Calculated properties

compound & symmetry & system & method & remark & result \\
\hline
rhombohedral perovskite lanthanum aluminate & - & Li_i & DFT (r2SCAN) & a lower state may be missing & unpaired electrons (charge +1) 0.0; unpaired electrons (charge 0) 1 \\
missing O atom near the interface of a HfO2 film on GaN(0001) & - & 0.8 Å into the amorphous HfO2 from interface 1, the Ga face, (0001), of GaN against HfO2, total charge +1, reaction: H in the O vacancy → the vacancy + H on a nearby anion & HISS & one path at one site in one model; the products have a lower arrangement; not checked against measurements & reverse barrier 0.83 eV; reaction energy (final less initial state) 1.42 eV \\
bixbyite scandium oxide & - & As_O & DFT (r2SCAN) & - & unpaired electrons (charge +7) 0.0 \\
Si(110):F (1 F per top Si) & - & etch step (*Si)(*SiF)SiF2 + H2O(g) → (*Si)SiF2(OH) + *SiHF (H2O breaking the Si-Si chain bond; once the site has reacted with 1 F2), supercell cross-section 1.25 nm² & HSE06-D3(BJ)//r2SCAN+rVV10 with a CCSD(T) cluster correction & r2SCAN+rVV10 missed its lab check on barriers & activation barrier (from the adsorbed state) 1.82 eV; transition-state energy (relative to the separated reactants) 1.43 eV; reverse barrier 2.29 eV \\
Pt (platinum) & Fm-3m & (11 -1 1) surface plane, miscut from (100), without reconstruction & LDA on rescaled PBEsol geometries & not checked against measurements & work function 6.0 eV \\
germanium dangling bond with two Si back-bonds and one Ge back-bond near the SiO2/Si0.5Ge0.5(001) interface, Si0.5Ge0.5 relaxed & - & 0.5 Å into the Si0.5Ge0.5 from interface 2, total charge +1, reaction: Ge-H → bare Ge + H in a nearby bond & DFT (r2SCAN) & one path at one site in one model; the products have a lower arrangement; the same calculation in HSE06 missed its lab check & reverse barrier 0.54 eV \\
Si52N56H16 supercell representing Si-rich amorphous SiN:H with 13 at% H & - & reaction Si-Si + NH3 → Si-NH2 + H-Si of one molecule with one Si-Si bond, one 2.43 Å site chosen for a low transition-state energy, attacked Si having 3 N and 1 Si nearest neighbours, leaving Si having 1 H, 2 N and 1 Si, at angles of 106°, 110° and 117° to the bond & rev-vdW-DF2 on r2SCAN+rVV10 geometries & the same calculation in r2SCAN+rVV10 missed its lab check on reaction energies; the glass is a bond-switching model; other bonds change too & reaction energy (from the free gas and the empty glass, negative if favourable) -0.15 eV \\
W2C & P-31m & Ta migration by the vacancy mechanism, on W's site, paired with a vacancy of W & RPBE on r2SCAN geometries & not checked against measurements & solute-vacancy binding energy (positive if they attract) 0.05 eV \\
zinc-blende GaP & F-43m & vacancy of P next to interstitial H, charge -1, spin 1/2, about Cs symmetry, nucleus: Ga with 4 P at 2.35 to 2.37 Å, 3.97 Å from the atom with the most spin & r2SCAN on HSE06 geometries & the isotropic part lacks core polarization; in a test radical the isotropic part was over 25% off the all-electron value & isotropic ⁶⁹Ga hyperfine coupling a 139 MHz; axial ⁶⁹Ga hyperfine coupling b (A∥ = a + 2b) 7.22 MHz \\
α-cristobalite SiO2(101) with an F coverage of 4.9 nm⁻² & - & ligand transfer F* + B(OCH3)3 → OCH3* + BF(OCH3)2, which hands OCH3 to a top Si atom (originally bonded to 3 O and 1 F), 1.63 nm^2 surface supercell & ωB97M-V//r2SCAN+rVV10 & not checked against measurements & adsorption energy before reaction (negative if bound) -0.42 eV; reaction energy (from the separated reactants to the separated products) 0.08 eV; reaction energy (from the separated reactants to the adsorbed products, before desorption) -0.36 eV; desorption energy of the gaseous product 0.44 eV \\
amorphous HfO2 on amorphous SiO2 & - & O atom (bonded to 3 Hf at 1.99 to 2.07 Å; 3.7 Å from the defect's centre; 3.3 Å into the amorphous HfO2 from the other interface) at an O vacancy (charge 0; 5.5 Å into the amorphous HfO2 from the interface) in a stack & hybrid DFT (HSE06) & one small model of the interface & intrinsic-atomic-orbital (IAO) charge of O (ground state) -0.69 e \\
m-zirconia & - & (Cl_O–Ta_Zr) defect complex, lowest-energy structure taken separately for each charge & hybrid DFT (HSE06) & the supercell may bias an open shell's anisotropy; not checked against measurements & slope of the formation energy with tensile biaxial strain in the (001) plane (charge +1, Fermi level at the valence band top) -169 meV/%; slope of the formation energy with tensile strain under uniaxial stress along [100] (charge +1, Fermi level at the valence band top) 20 meV/% \\
wurtzite AlN alloyed with Be and Ge at 4.17% and 4.17% of the cation sites, respectively & - & 0 GPa, one Al44Be2Ge2N48 quasirandom supercell, spatially uniform +P to −P switching through P6_3/mmc & r2SCAN+rVV10 & - & volume per cation site (at the transition state) 19.36 Å³; c/a ratio (at the transition state) 1.286; calculated band gap (at the transition state) 3.4 eV \\
4H-silicon carbide & - & (As_Si–H_i) defect complex, quasi-cubic (k) Si site, total magnetic moment 1 μB for q = +1 and 0 μB for q = 0, metastable configuration for q = 0 & DD-r2SCAN & one charge is never the lowest (negative U); such values missed their lab check & relaxation energy (charge +1, from the geometry of charge 0) 0.62 eV; Huang Rhys factor (charge +1, from the geometry of charge 0) 12; effective phonon energy (charge +1, along the +1/0 configuration coordinate) 48 meV; relaxation energy (charge 0, from the geometry of charge +1) 0.63 eV; Huang Rhys factor (charge 0, from the geometry of charge +1) 11; effective phonon energy (charge 0, along the +1/0 configuration coordinate) 50 meV \\
InP(110) slab, initially bare, with I surface coverage of 8.2 atoms per square nanometre & - & removal of one surface atom as InI3(g), 1.47 nm^2 surface supercell & RPBE//r2SCAN+rVV10 & not checked against measurements; a rebuilt layer, which a real surface needn't reach; an upper bound & removal energy (at the easiest site found, with any ligands taken from the surface) -0.34 eV \\
polar orthorhombic (Pca21) Hf0.5Zr0.5O2 with uncompensated vacancies on 3.12% of the O sites & - & clamped to the polar phase's (001) plane at -2% biaxial strain, in its own lowest orientation, one quasi-random Hf16Zr16O62 cell & r2SCAN+rVV10 & not checked against measurements & energy relative to the polar Pca21 film -20.5 meV per formula unit \\